Calculated properties

| Crystal | Space group | Method | Electronic density of states near the Fermi level (within about 0.2 eV) [states/eV per atom] | ⟨v_F⟩ [10⁵ m/s] | G_H [GPa] | Young's modulus (Voigt–Reuss–Hill average) [GPa] | Elastic constant C11 [GPa] | Elastic constant C12 [GPa] |
|---|---|---|---|---|---|---|---|---|
| IrSn₂ | Fm-3m, No. 225 | DFT-HSE06 | 0.357 | 8.978 | 36.85 | 101.2 | 187.6 | 105.4 |